Ni substituting for Co in K2AuCoO4 [Pm] (1 in 4) was studied in r2SCANh, where its calculated max. energy gap near EF equals 1.859 eV, its calculated energy separation between the highest filled and lowest empty states equals 1.859 eV, its total spin moment ms of the cell equals 7 μ_B and its highest spin moment of any atom equals 1.713 μ_B.
Within HISS, the (001) surface of Y4CoAg [C2/c] (11.6 Å film) (remark: doubtful: it includes the strain energy of another functional's geometry) is found to have a surface energy per unit area of 1.21 J/m².
Within PBEsol+DMFT, Pb(Ti) in ilmenite NiO3Ti (1 out of 8) (remark: not the ground state) is found to have a maximum long-time d-shell magnetic moment in the paramagnetic phase of 1.866 μ_B and a largest instantaneous d-shell magnetic moment of 1.904 μ_B.
The (110) surface of AgZn4 [I4/m] (8.7 Å film) was studied in SCAN+rVV10 (remark: doubtful: it includes the strain energy of another functional's geometry), where its surface energy per unit area equals 1.26 J/m².